Computed values

Gallium-site cadmium in corundum-type gallia was studied in r2SCAN (remark: this charge state isn't settled), where its Bader charge of the Cd atom (defect charge +1) equals 1.47 e and its Bader charge of the Cd atom (defect charge -1) equals 1.31 e.

Within PBEsol, C at the Σ19 (331)[1-10] symmetric tilt grain boundary in fcc Cu (0.9 solute atoms per nm²) (remark: the same calculation in r2SCAN missed its lab check) is found to have a segregation energy from its most stable site in bulk Cu (negative if bound) (most stable site) of -0.98 eV.

Within r²SCAN on r²SCAN+rVV10 geometries, one Ne atom in amorphous-phase TiSi2O6 (at one cell's bottleneck, in a ring of 3 Ti, 4 Si and 7 O atoms, centred 2.22 Å from the nearest atom of the undisturbed glass, closest contact Ne to O 2.40 Å) (remark: not checked against measurements; a learned potential made the glass) is found to have a barrier to permeation (highest point of the easiest path through the glass, relative to the free gas) of 0.51 eV.

A surface Ir atom (bonded to 9 Ir, and to O of the adsorbate; 1.2 Å below the adsorbate-free surface's top heavy atom) beside intact adsorbed SiMe3(OH) on Ir(111)-(2×2) with 0.25 ML of O in fcc sites (coverage 0.98 per nm²) was studied in r²SCAN+rVV10, where its shortest bond length Ir-Ir equals 2.70 Å, its longest bond length Ir-Ir equals 2.74 Å and its bond length Ir-O (to the adsorbate) equals 2.20 Å.

Within r²SCAN ΔSCF on r²SCAN+rVV10 geometries, an O atom (in a molecule with no bond to the surface; bonded to C; one of 6 alike) of intact adsorbed W(CO)6 on a-InGaZnO4 functionalized with OH at 6.9 groups/nm² (coverage 0.86 per nm²) (remark: its lab check passed, but had no case like this; one small patch, and a learned potential made the glass; the surface is metastable, as it has a lower form) is found to have a core-level O 1s binding energy (from the vacuum level of the adsorbate-free surface, calibrated to one measured line) of 538.66 eV, a core-level O 1s binding-energy shift (relative to the substrate's own line) of 4.11 eV, an initial-state part of the O 1s shift (relative to the substrate's own line) of 3.07 eV and a final-state (screening) part of the O 1s shift (relative to the substrate's own line) of 1.04 eV.

Within HISS, the complex formed by zirconium-site yttrium and a vacancy on the oxygen sublattice in ordered Hf0.5Zr0.5O2 (space group Pc) (on the O site with 1 Hf + 2 Zr neighbours at a mean 2.11 Å, net spin 0 μB at charge -1 and 1 μB at charge -2, in a metastable form at charge -1) (remark: one charge is never the lowest (negative U); the pair isn't bound at some charges; the host also self-traps holes; such values missed their lab check) is found to have an emission width at 0 K (hole capture at charge -2) of 0.51 eV.

Within rev-vdW-DF2, SiHI2 adsorbed on Si-terminated NbSi2(10-12) precovered with 9.1 Cl per nm² (1.53 nm² cell) (remark: the surface itself rearranges; the layer rearranges into a higher form than its reference, and a lower one may exist; the layer has a lower arrangement that the search missed; the search may have missed a lower arrangement of the layer; may include a further rebuilding of the surface) is found to have a shortest bond from adsorbate Si to surface Si of 2.40 Å, a longest I-Si bond length within the adsorbate of 2.50 Å and a Si-H bond length within the adsorbate of 1.49 Å.

An O atom (of a hydroxyl; neighbours Zn at 2.00 Å (which has 4 O), Zn at 2.08 Å (5 O), In at 2.30 Å (6 O); H at 0.976 Å; 0.98 Å from the defect) at interstitial H (charge -1; as a hydroxyl; nearest metals Zn at 2.4 Å, Zn at 2.5 Å, In at 2.7 Å, In at 2.8 Å and In at 3.0 Å) in amorphous In-Zn mixed oxide with a molar In-to-Zn ratio of 2:1 was studied in r2SCAN (remark: such values missed their lab check; a learned potential made the glass; metals trap two of the electrons, and in HSE06 such forms are almost never as stable as charge +1; includes a lasting rearrangement of the glass), where its quadrupole coupling C_Q of ¹⁷O equals -5.89 MHz and its field-gradient asymmetry η equals 0.46.

Cadmium-site potassium in zincblende cadmium(II) sulfide was studied in DD-RSH-CAM (remark: this method missed its lab check), where its highest stable charge equals 2 e and its lowest stable charge equals -1 e.

Within r2SCAN, a Ga atom (bonded to 4 O; 3.78 Å from the defect) at an O vacancy holding one H (charge +1; as H on metal; the missing O was bonded to 1 In and 2 Zn; nearest metals Zn at 1.7 Å, Zn at 1.7 Å, Zn at 2.8 Å, In at 3.0 Å and In at 3.3 Å) in amorphous In-Ga-Zn-O (In:Ga:Zn = 1:1:4) (remark: not checked against measurements; a learned potential made the glass; includes a lasting rearrangement of the glass; without the cell's charged background, about 0.2 eV higher per unit of positive charge; with the core hole its sign may differ) is found to have an initial-state Ga 1s binding-energy shift (relative to its element's mean in the defect-free film) of -0.11 eV and an initial-state Ga 1s binding-energy shift (relative to the same atom without the defect) of -0.16 eV.

Within r2SCAN, diffusion of the Si self-interstitial along the Σ11 (113)[1-10] symmetric tilt grain boundary in fluorite CoSi2 (remark: not checked against measurements; the defect's lowest form includes an antisite, and might come apart) is found to have a segregation energy from the same defect in bulk CoSi2 (negative if bound) of 0.11 eV.

Within LAK on r²SCAN geometries, an O atom (bonded to 1 In and 3 Ga at 1.90 to 2.56 Å) in amorphous In-Ga-Zn-O (In:Ga:Zn = 2:3:1) (defect-free, quenched sample 5) (remark: such values missed their lab check; a learned potential made the glass; the sign means little, as η is near 1) is found to have a quadrupole coupling C_Q of ¹⁷O of 1.86 MHz.

Zr on Y's site next to Zr on Y's site in cubic Y2O3 (space group Ia-3) (in its lowest form at each charge) was studied in DD-r²SCAN (remark: the supercell may bias an open shell's anisotropy; not checked against measurements), where its lowest principal value of the elastic dipole (positive if it expands the crystal) (charge -1, Fermi level at the valence band top) equals -8.4 eV, its middle principal value of the elastic dipole (positive if it expands the crystal) (charge -1, Fermi level at the valence band top) equals -5.5 eV and its highest principal value of the elastic dipole (positive if it expands the crystal) (charge -1, Fermi level at the valence band top) equals -2.0 eV.

Within PBEsol on HSE06 geometries, Hf on La's site next to interstitial H in hexagonal La2O3 (space group P-3m1) (charge -1, spin 1/2, about Cs symmetry) (remark: a lower, rearranged state exists; the cell is far too small for this state) is found to have a net spin on all the H atoms of 0.00 electrons, a net spin on all the Hf atoms of 0.00 electrons, a net spin on all the La atoms of 0.57 electrons and a net spin on all the O atoms of 0.42 electrons.

Within r2SCAN, gallium-site chromium in luzonite Ga0.75Al0.25As (space group P-43m) (an ordered alloy) is found to have a unpaired electrons (charge +1) of 2, a unpaired electrons (charge 0) of 3, a unpaired electrons (charge -1) of 4, a unpaired electrons (charge -2) of 5, a local moment on the Cr atom (charge +1, in its PAW sphere) of 2.60 μB and a local moment on the Cr atom (charge 0, in its PAW sphere) of 2.91 μB.

SiBrCl(ads) → SiBr(ads) + Cl(ads) on Si-terminated Mo5Si3(110) was studied in optB88-vdW//rev-vdW-DF2 (remark: not checked against measurements), where its reaction energy (each species adsorbed separately) equals -0.32 eV.